Calculated properties

Compound	Symmetry	System	Theory	Remark	Surface energy per unit area [J/m2]
Ti4C2SSe	P-6m2	(11-20) surface, 8.0 Å film	DFT (LDA)	doubtful: it includes the strain energy of another functional's geometry	2.5
YScAuAg	F-43m	(110) surface, 7.4 Å film	DFT-PBEsol	-	1.2
hexagonal Zr$_4$SnC$_2$Sb (11$\bar{2}$0) surface	P$\bar{6}$m2, no. 187	8.4 Å film	hybrid DFT (HSE06)	doubtful: it includes the strain energy of another functional's geometry	1.9
tetragonal Pt$_2$PdNi$_6$ (1 0 0) surface	P4$_2$/mnm, no. 136	15.3 Å film	DFT (r2SCAN)	-	2.3
Pd7Cu5	C2/m	(100) surface, 10.8 Å film	MACE-MPA-0 (machine-learned potential)	-	1.5
Cs2OsCl5Br	I4mm	(100) surface, 10.9 Å film	SevenNet-l3i5 (machine-learned potential)	-	0.1
hexagonal Ag$_3$In (10$\bar{1}$0) surface	P6$_3$/mmc, no. 194	10.2 Å film	r2SCAN+D3(BJ)+SOC	-	1.1
monoclinic Pb$_4$Cd$_2$S$_3$Se$_3$ (0 1 0) surface	C2/m, no. 12	6.2 Å film	MS1	doubtful: it includes the strain energy of another functional's geometry	0.5
hexagonal Mg$_3$Y$_3$AgZn$_2$ (10$\bar{1}$0) surface	P$\bar{6}$2m, no. 189	6.5 Å film	hybrid DFT (HSE06)	doubtful: it includes the strain energy of another functional's geometry	1.3
orthorhombic Ir$_2$RhAl$_8$ (0 0 1) surface	Immm, no. 71	17.1 Å film	r2SCAN+SOC	doubtful: it includes the strain energy of another functional's geometry	1.8
monoclinic CuAlSSe (0 1 0) surface	Cc, no. 9	11.5 Å film	DFT (LDA)	doubtful: it includes the strain energy of another functional's geometry	0.6
trigonal Hg$_2$ZnTe$_3$ (11$\bar{2}$0) surface	P3m1, no. 156	4.5 Å film	DFT-PBEsol	-	0.2
Mo3RbSe3	P63/m, #176	(0001) slab, 6.7 Å slab	DFT (r2SCAN)	-	0.9
monoclinic Fe$_5$Ga (1 1 0) surface	C2/m, no. 12	10.4 Å film	HISS	doubtful: it includes the strain energy of another functional's geometry	1.9
orthorhombic TiVGe (0 0 1) surface	Pnma, no. 62	16.0 Å film	DFT-PBEsol	-	2.6
tetragonal LuZnSn$_2$ (1 0 0) surface	P4/nmm, no. 129	4.3 Å film	DFT (LDA)	doubtful: it includes the strain energy of another functional's geometry	1.0
SrCa4O5	C2/m	(010) surface, 3.4 Å film	DFT (LDA)	doubtful: it includes the strain energy of another functional's geometry	1.4
orthorhombic MnFe$_2$ (0 0 1) surface	Fmmm, no. 69	11.9 Å film	MEAM (force field)	-	2.3
rhombohedral KScSeTe (11$\bar{2}$0) surface	R3m, no. 160	6.1 Å film	HSE03	doubtful: it includes the strain energy of another functional's geometry	0.5
tetragonal Ir$_8$Cu (1 1 0) surface	I4/mmm, no. 139	11.4 Å film	LDA (VWN)	doubtful: it includes the strain energy of another functional's geometry	3.4
cubic OsAl (1 1 0) surface	Pm$\bar{3}$m, no. 221	8.5 Å film	DFT (r2SCAN)	-	2.6
orthorhombic Zn$_2$AlNO$_2$ (1 0 0) surface	Cmc2$_1$, no. 36	9.5 Å film	DFT (r2SCAN)	-	1.0
tetragonal Zr$_2$RuGe$_2$ (1 0 0) surface	P4/mbm, no. 127	9.7 Å film	DFT-PBEsol	-	2.1
hexagonal ThPtIn (10$\bar{1}$0) surface	P$\bar{6}$2m, no. 189	6.5 Å film	DFT-PBEsol	-	1.6